Calculated properties

Al3BN4 [P-43m]
functional: PW91
remark: doubtful: it includes the strain energy of another functional's geometry
ΔH_mix relative to BN (F4̄3m) and AlN (F4̄3m): 219.0 meV per atom

AlB₃N₄ [P4̄3m]
functional: PBEsol+D3(BJ)
remark: doubtful: it includes the strain energy of another functional's geometry
ΔH_mix relative to BN (F4̄3m) and AlN (F4̄3m): 299.3 meV per atom